{"compound": "pristine surface of amorphous InGaZnO4", "system": "surface Zn atom (bonded to 3 O, and to O of the adsorbate; 1.6 Å below the adsorbate-free surface's top heavy atom) beside intact adsorbed W(CO)6, coverage 0.86 per nm²", "method": "HSE06 ΔSCF on r2SCAN+rVV10 geometries", "remark": "its lab check passed, but had no case like this; one small patch, and a learned potential made the glass; its calibration, in a metal, may not carry over; a bond of the surface opens", "binding energy Eb of the zinc 2p3/2 level with respect to the vacuum level of the surface without adsorbates (calibrated to one measured line) [eV]": 1027.60}